Within r²SCAN+rVV10 with HSE06 band edges, C2/m TaTe2(20-1)/P-3m1 SnS2(0001) (remark: this method failed a lab check: a barrier's change between two metals on one substrate) is found to have a Schottky barrier height for electrons of 0.251 eV and a Schottky barrier height for holes of 2.03 eV.
a F-43m InAs(110)/Fm-3m PbS(100) heterostructure, coincidence cell 2 was studied in r²SCAN+rVV10 with HSE06 band edges, where its valence band lineup (InAs measured from PbS) equals 0.160 eV and its conduction band lineup (InAs measured from PbS) equals 0.00697 eV.
Ta2N3F (P-1) was studied in r²SCAN, where its ΔH_f equals -1.69 eV atom⁻¹.
Fm-3m LiCl(100) on Pnma NdBO3(101) was studied in r²SCAN+rVV10 with HSE06 band edges (remark: 4f levels left out), where its valence band lineup (LiCl measured from NdBO3) equals -0.415 eV and its conduction band lineup (LiCl measured from NdBO3) equals 1.06 eV.
Within HSE06 + spin-orbit coupling, the interface of Ge with GaAs1−xSbx (x = 0.3125) (substrate: GaAs0.75Sb0.25(110)) (remark: this method failed a lab check: barrier for electrons) is found to have a conduction band lineup (GaAs0.6875Sb0.3125 measured from Ge) of 0.229 eV.
Within r²SCAN+rVV10, I41/amd Sn(110) on P63mc GaN(10-10) (remark: this method failed a lab check: work of separation) is found to have an interfacial work of separation of 1.42 J m⁻².
P42/nmc HfO2(001) on C2/m Al2O3(100) was studied in r²SCAN+rVV10 with HSE06 band edges, where its valence band lineup (HfO2 measured from Al2O3) equals -1.25 eV and its conduction band lineup (HfO2 measured from Al2O3) equals -1.59 eV.
Within r²SCAN+rVV10, P6/mmm TiB2(10-12) on I-43m Ca4Al6O13(100) (remark: this method failed a lab check: work of separation) is found to have an interfacial work of separation of 1.89 J m⁻².
Within r²SCAN, Ca2MgP2 (Cmc21) is found to have a shear elastic modulus of 35 GPa and a Young's modulus of 86 GPa.
Within r²SCAN+rVV10 with HSE06 band edges, a Fm-3m LiBr(100)/Fm-3m LaN(100) heterostructure is found to have a valence band lineup (LiBr measured from LaN) of -1.64 eV and a conduction band lineup (LiBr measured from LaN) of 3.85 eV.
Fm-3m NaF(100)/Pnma GeSe(100) was studied in r²SCAN+rVV10, where its interfacial work of separation equals 0.256 J m⁻², its minimum distance across the interface d_min equals 3.03 angstrom and its interface dipole potential step ΔV equals -0.0889 eV.
Within HSE06 + spin-orbit coupling, the interface of Si1−xGex (x = 0.0625) with Si1−xGex (x = 0.5) (substrate: Si0.625Ge0.375(001)) is found to have a conduction band lineup (Si0.5Ge0.5 measured from Si0.9375Ge0.0625) of 0.373 eV, a valence band lineup (Si0.9375Ge0.0625 measured from Si0.5Ge0.5) of -0.301 eV, a theoretical band gap of Si0.9375Ge0.0625 of 0.892 eV and a theoretical band gap of Si0.5Ge0.5 of 0.965 eV.